Simulation summary

BiSb3Se4Te2 [Pm] by PBE+D3(BJ) => energy of formation -0.22 eV per atom
HfNb2C3 [C2/m], (100) surface, 9.6 Å film by PBE => surface energy 3.24 J/m²
Fe2GeO4 [Fd-3m] by PBE (remark: doubtful: it includes the strain energy of another functional's geometry) => energy of formation -1.24 eV per atom
SiO2, thin (100)-oriented layer, around 8 Å in thickness by PBEsol => electron affinity 4.04 eV
Fe, thin (110)-oriented layer, approximately 14 Å thick, with Cu on the outermost Fe sites by PBEsol => density of states within about 0.2 eV of the Fermi level 0.993 states/eV per atom, spin polarisation near the Fermi level 5.14 %, largest spin moment on one atom 2.318 μB
InGaSb2 [P3m1], (11-20) face, slab thickness = 8.9 Å by PBE => ionization potential 4.61 eV
CoAg [R-3m], (10-10) surface, 4.7 Å film by r2SCAN => work function 4.49 eV
SnGe3Si4C8 [R3m] by PBEsol => mean electron mass 0.33 electron masses